Relaxed structures from a DFT study of the reaction GeH3SiH3(g) → GeH2SiH3* + H* (dissociative adsorption) at the two atoms of one dimer (bare Ge and bare Ge) on clean Ge(001)-2×1

They can include metastable forms and reference structures, such as a clean host or a free molecule. Learned potentials proposed many of the starting structures, and made any amorphous part.

A slab (Ge113H38Si), relaxed in r2SCAN+rVV10 with the first 64 atoms held:
152
Lattice="16.001 0 0 0 16.001 0 0 0 27.5" pbc="T T F"
H 2 0.829 6
H 6 0.829 6
H 10.001 0.829 6
H 14.001 0.829 6
H 2 3.171 6
H 6 3.171 6
H 10.001 3.171 6
H 14.001 3.171 6
H 2 4.829 6
H 6 4.829 6
H 10.001 4.829 6
H 14.001 4.829 6
H 2 7.171 6
H 6 7.171 6
H 10.001 7.171 6
H 14.001 7.171 6
H 2 8.83 6
H 6 8.83 6
H 10.001 8.83 6
H 14.001 8.83 6
H 2 11.172 6
H 6 11.172 6
H 10.001 11.172 6
H 14.001 11.172 6
H 2 12.83 6
H 6 12.83 6
H 10.001 12.83 6
H 14.001 12.83 6
H 2 15.172 6
H 6 15.172 6
H 10.001 15.172 6
H 14.001 15.172 6
Ge 2 2 7
Ge 6 2 7
Ge 10.001 2 7
Ge 14.001 2 7
Ge 2 6 7
Ge 6 6 7
Ge 10.001 6 7
Ge 14.001 6 7
Ge 2 10.001 7
Ge 6 10.001 7
Ge 10.001 10.001 7
Ge 14.001 10.001 7
Ge 2 14.001 7
Ge 6 14.001 7
Ge 10.001 14.001 7
Ge 14.001 14.001 7
Ge 0 2 8.414
Ge 4 2 8.414
Ge 8.001 2 8.414
Ge 12.001 2 8.414
Ge 0 6 8.414
Ge 4 6 8.414
Ge 8.001 6 8.414
Ge 12.001 6 8.414
Ge 0 10.001 8.414
Ge 4 10.001 8.414
Ge 8.001 10.001 8.414
Ge 12.001 10.001 8.414
Ge 0 14.001 8.414
Ge 4 14.001 8.414
Ge 8.001 14.001 8.414
Ge 12.001 14.001 8.414
Ge 4.066 0 9.824
Ge 7.989 0 9.825
Ge 12.063 0 9.824
Ge 15.988 0 9.826
Ge 4.015 4 9.826
Ge 7.94 4.001 9.825
Ge 12.016 3.997 9.82
Ge 15.937 4.001 9.824
Ge 4.064 8 9.823
Ge 7.988 8.001 9.823
Ge 12.061 8.001 9.822
Ge 15.984 8 9.823
Ge 4.014 12.001 9.825
Ge 7.94 12.001 9.825
Ge 12.013 12.003 9.822
Ge 15.934 12.002 9.822
Ge 2.035 0 11.145
Ge 10.033 0 11.148
Ge 1.968 4 11.145
Ge 9.976 3.997 11.142
Ge 2.029 7.997 11.138
Ge 10.032 8.001 11.144
Ge 1.964 12.001 11.14
Ge 9.973 11.999 11.146
Ge 6.033 0.001 11.331
Ge 14.03 0.001 11.33
Ge 5.972 4.003 11.332
Ge 13.968 4 11.327
Ge 6.03 8.001 11.328
Ge 14.027 8 11.326
Ge 5.971 12 11.331
Ge 13.966 12.003 11.327
Ge 1.999 2 12.536
Ge 10 1.999 12.538
Ge 1.998 6.002 12.534
Ge 9.997 5.994 12.519
Ge 1.987 9.998 12.523
Ge 9.989 10.003 12.53
Ge 1.998 13.998 12.534
Ge 10 14 12.535
Ge 6.002 2.002 12.792
Ge 13.995 2.002 12.79
Ge 6.004 6.005 12.795
Ge 13.986 6 12.787
Ge 6 9.999 12.791
Ge 13.983 10.002 12.783
Ge 6.002 14 12.793
Ge 13.996 14.002 12.791
Ge 3.915 1.874 14.128
Ge 11.911 1.874 14.134
Ge 0.082 2.13 14.127
Ge 8.086 2.133 14.135
Ge 0.076 5.866 14.12
Ge 8.112 5.874 14.096
Ge 3.913 6.132 14.129
Ge 11.9 6.143 14.125
Ge 3.899 9.876 14.107
Ge 11.9 9.861 14.126
Ge 0.071 10.137 14.117
Ge 8.098 10.126 14.11
Ge 0.083 13.873 14.127
Ge 8.087 13.871 14.133
Ge 3.914 14.133 14.129
Ge 11.911 14.133 14.131
Ge 0.983 0.001 14.914
Ge 8.987 0.002 14.921
Ge 3.012 4.002 14.915
Ge 11.007 4.009 14.907
Ge 0.955 8.004 14.9
Ge 3.008 12.004 14.911
Ge 11.013 11.998 14.903
Ge 8.94 7.999 15.024
Ge 3.374 0.003 15.74
Ge 11.378 0.002 15.744
Ge 0.619 4.002 15.739
Ge 8.62 4.02 15.729
Ge 3.341 8.013 15.714
Ge 0.617 11.999 15.739
Ge 8.63 11.988 15.728
Ge 11.402 8.002 15.773
H 6.164 6.796 16.689
H 5.61 10.557 16.671
H 8.285 8.06 16.807
Ge 6.913 7.778 17.578
Si 5.884 9.879 17.96
H 4.622 9.647 18.703
H 7.396 7.074 18.843
H 6.815 10.689 18.781

A slab (Ge113H38Si), relaxed in r2SCAN+rVV10 with the first 64 atoms held:
152
Lattice="16.001 0 0 0 16.001 0 0 0 27.5" pbc="T T F"
H 2 0.829 6
H 6 0.829 6
H 10.001 0.829 6
H 14.001 0.829 6
H 2 3.171 6
H 6 3.171 6
H 10.001 3.171 6
H 14.001 3.171 6
H 2 4.829 6
H 6 4.829 6
H 10.001 4.829 6
H 14.001 4.829 6
H 2 7.171 6
H 6 7.171 6
H 10.001 7.171 6
H 14.001 7.171 6
H 2 8.83 6
H 6 8.83 6
H 10.001 8.83 6
H 14.001 8.83 6
H 2 11.172 6
H 6 11.172 6
H 10.001 11.172 6
H 14.001 11.172 6
H 2 12.83 6
H 6 12.83 6
H 10.001 12.83 6
H 14.001 12.83 6
H 2 15.172 6
H 6 15.172 6
H 10.001 15.172 6
H 14.001 15.172 6
Ge 2 2 7
Ge 6 2 7
Ge 10.001 2 7
Ge 14.001 2 7
Ge 2 6 7
Ge 6 6 7
Ge 10.001 6 7
Ge 14.001 6 7
Ge 2 10.001 7
Ge 6 10.001 7
Ge 10.001 10.001 7
Ge 14.001 10.001 7
Ge 2 14.001 7
Ge 6 14.001 7
Ge 10.001 14.001 7
Ge 14.001 14.001 7
Ge 0 2 8.414
Ge 4 2 8.414
Ge 8.001 2 8.414
Ge 12.001 2 8.414
Ge 0 6 8.414
Ge 4 6 8.414
Ge 8.001 6 8.414
Ge 12.001 6 8.414
Ge 0 10.001 8.414
Ge 4 10.001 8.414
Ge 8.001 10.001 8.414
Ge 12.001 10.001 8.414
Ge 0 14.001 8.414
Ge 4 14.001 8.414
Ge 8.001 14.001 8.414
Ge 12.001 14.001 8.414
Ge 4.065 0 9.825
Ge 7.989 0 9.825
Ge 12.062 0 9.824
Ge 15.989 0 9.826
Ge 4.016 4.001 9.828
Ge 7.942 4.001 9.827
Ge 12.015 3.996 9.818
Ge 15.938 4.001 9.825
Ge 4.062 8 9.824
Ge 7.986 8.001 9.823
Ge 12.06 8 9.82
Ge 15.983 8 9.822
Ge 4.015 12 9.827
Ge 7.941 12 9.827
Ge 12.015 12.005 9.818
Ge 15.938 12.002 9.823
Ge 10.032 -0.001 11.149
Ge 1.968 4 11.148
Ge 9.979 3.994 11.143
Ge 2.026 7.998 11.139
Ge 10.031 8 11.14
Ge 1.968 11.997 11.146
Ge 9.978 12.002 11.143
Ge 2.035 15.999 11.147
Ge 6.033 0 11.332
Ge 14.03 0.003 11.329
Ge 5.973 4.005 11.336
Ge 13.966 4 11.325
Ge 6.028 8 11.33
Ge 14.026 8 11.325
Ge 5.972 11.997 11.335
Ge 13.967 12.006 11.323
Ge 1.999 1.999 12.538
Ge 10.001 1.998 12.538
Ge 1.992 6.004 12.536
Ge 10 5.993 12.515
Ge 1.99 9.992 12.531
Ge 9.997 10.005 12.518
Ge 2.001 13.996 12.537
Ge 10.001 14 12.536
Ge 6.003 2.002 12.793
Ge 13.994 2.003 12.79
Ge 6.005 6.007 12.801
Ge 13.977 5.998 12.784
Ge 6.001 9.995 12.798
Ge 13.98 10.006 12.777
Ge 6.003 13.999 12.794
Ge 13.998 14.004 12.789
Ge 3.915 1.873 14.132
Ge 11.909 1.881 14.135
Ge 0.08 2.129 14.128
Ge 8.087 2.134 14.135
Ge 0.064 5.863 14.116
Ge 8.124 5.881 14.092
Ge 3.904 6.13 14.132
Ge 11.896 6.147 14.128
Ge 3.898 9.873 14.121
Ge 11.901 9.865 14.122
Ge 0.062 10.145 14.112
Ge 8.116 10.12 14.093
Ge 0.085 13.875 14.126
Ge 8.089 13.87 14.135
Ge 3.917 14.131 14.135
Ge 11.915 14.139 14.131
Ge 0.983 0.002 14.916
Ge 8.988 0.002 14.92
Ge 3.009 3.998 14.918
Ge 10.999 4.013 14.906
Ge 0.921 8.005 14.894
Ge 3.007 12.005 14.915
Ge 11.02 12.003 14.896
Ge 8.957 8.003 15.044
Ge 3.374 0.002 15.744
Ge 11.379 0.006 15.744
Ge 0.615 4.002 15.738
Ge 8.616 4.022 15.728
H 6.039 7.593 15.708
Ge 3.298 8.005 15.721
Ge 0.613 12.002 15.736
Ge 8.64 11.981 15.718
Ge 11.423 8.012 15.786
H 5.622 11.034 16.713
H 8.185 8.093 16.776
Ge 6.588 8.017 17.06
Si 5.872 10.133 17.864
H 6.486 6.858 18.047
H 4.618 9.913 18.625
H 6.917 10.69 18.752

A slab (Ge113H38Si), relaxed in r2SCAN+rVV10 with the first 64 atoms held:
152
Lattice="16.001 0 0 0 16.001 0 0 0 27.5" pbc="T T F"
H 2 0.829 6
H 6 0.829 6
H 10.001 0.829 6
H 14.001 0.829 6
H 2 3.171 6
H 6 3.171 6
H 10.001 3.171 6
H 14.001 3.171 6
H 2 4.829 6
H 6 4.829 6
H 10.001 4.829 6
H 14.001 4.829 6
H 2 7.171 6
H 6 7.171 6
H 10.001 7.171 6
H 14.001 7.171 6
H 2 8.83 6
H 6 8.83 6
H 10.001 8.83 6
H 14.001 8.83 6
H 2 11.172 6
H 6 11.172 6
H 10.001 11.172 6
H 14.001 11.172 6
H 2 12.83 6
H 6 12.83 6
H 10.001 12.83 6
H 14.001 12.83 6
H 2 15.172 6
H 6 15.172 6
H 10.001 15.172 6
H 14.001 15.172 6
Ge 2 2 7
Ge 6 2 7
Ge 10.001 2 7
Ge 14.001 2 7
Ge 2 6 7
Ge 6 6 7
Ge 10.001 6 7
Ge 14.001 6 7
Ge 2 10.001 7
Ge 6 10.001 7
Ge 10.001 10.001 7
Ge 14.001 10.001 7
Ge 2 14.001 7
Ge 6 14.001 7
Ge 10.001 14.001 7
Ge 14.001 14.001 7
Ge 0 2 8.414
Ge 4 2 8.414
Ge 8.001 2 8.414
Ge 12.001 2 8.414
Ge 0 6 8.414
Ge 4 6 8.414
Ge 8.001 6 8.414
Ge 12.001 6 8.414
Ge 0 10.001 8.414
Ge 4 10.001 8.414
Ge 8.001 10.001 8.414
Ge 12.001 10.001 8.414
Ge 0 14.001 8.414
Ge 4 14.001 8.414
Ge 8.001 14.001 8.414
Ge 12.001 14.001 8.414
Ge 4.062 0 9.823
Ge 7.988 0 9.824
Ge 12.062 0 9.824
Ge 15.986 0 9.825
Ge 4.012 4 9.825
Ge 7.94 4.001 9.825
Ge 12.015 3.998 9.823
Ge 15.937 4 9.824
Ge 4.062 8 9.823
Ge 7.989 8.001 9.824
Ge 12.062 8 9.823
Ge 15.987 8.001 9.825
Ge 4.014 12 9.825
Ge 7.942 12 9.826
Ge 12.018 12.003 9.821
Ge 15.938 12 9.825
Ge 2.031 0.001 11.144
Ge 10.032 0.001 11.147
Ge 1.967 4.001 11.145
Ge 9.973 3.999 11.145
Ge 2.032 8.002 11.145
Ge 10.033 8.003 11.146
Ge 1.968 11.999 11.146
Ge 9.979 12.002 11.141
Ge 6.03 0.002 11.327
Ge 14.029 -0.001 11.331
Ge 5.97 4 11.328
Ge 13.969 4.001 11.33
Ge 6.03 8.001 11.327
Ge 14.028 8.001 11.329
Ge 5.971 11.999 11.329
Ge 13.97 11.998 11.332
Ge 1.998 2 12.535
Ge 9.999 2 12.538
Ge 1.997 6.002 12.534
Ge 9.994 5.997 12.526
Ge 2 10 12.538
Ge 9.999 10.01 12.525
Ge 1.998 14.001 12.533
Ge 10.001 14 12.532
Ge 5.999 2.001 12.789
Ge 13.996 2 12.791
Ge 5.998 6.001 12.788
Ge 13.99 6.001 12.791
Ge 6.002 9.999 12.789
Ge 13.989 9.998 12.794
Ge 5.996 14.002 12.786
Ge 13.997 14 12.792
Ge 3.912 1.872 14.128
Ge 11.91 1.872 14.134
Ge 0.083 2.127 14.128
Ge 8.083 2.131 14.132
Ge 0.081 5.87 14.126
Ge 8.097 5.864 14.1
Ge 3.912 6.129 14.127
Ge 11.901 6.135 14.126
Ge 3.917 9.873 14.131
Ge 11.901 9.86 14.136
Ge 0.081 10.127 14.128
Ge 8.106 10.125 14.093
Ge 0.085 13.87 14.128
Ge 8.083 13.876 14.119
Ge 3.911 14.131 14.127
Ge 11.909 14.127 14.132
Ge 8.984 0.002 14.916
Ge 3.012 4.001 14.914
Ge 11.005 4.004 14.905
Ge 0.98 7.998 14.917
Ge 3.014 12.002 14.914
Ge 11.01 11.995 14.909
Ge 0.984 15.999 14.915
Ge 8.928 7.994 15.011
Ge 3.375 0.001 15.739
Ge 11.375 -0.001 15.742
Ge 0.621 4 15.739
Ge 8.618 4.012 15.73
Ge 3.374 8 15.739
Ge 0.623 11.998 15.738
Ge 8.614 11.998 15.71
Ge 11.384 7.991 15.768
H 8.082 7.858 16.706
H 6.381 9.579 17.151
Ge 7.463 8.775 17.855
H 10.322 10.207 17.855
H 6.829 7.726 18.765
Si 9.242 9.994 18.845
H 8.712 11.285 19.342
H 9.756 9.183 19.977
